PBEsol run on Fe2Ir5Ni2, (001) film, about 11 Å thick (on the ordered crystal's own axes), with Mn for the outermost Fe finished: vacuum work function = 5.1 eV
PBEsol run on (1 1 0) tetragonal NiV surface (P4/mmm), 5.3 Å slab finished: vacuum work function = 4.5 eV
PBEsol run on (1 1 0) tetragonal In2La3Zn surface (P4/mmm), 10.6 Å slab finished: vacuum work function = 3.0 eV
rev-vdW-DF2 run on (1 0 0) tetragonal GeRhZr4 surface (I422), 13.1 Å slab finished: vacuum work function = 3.4 eV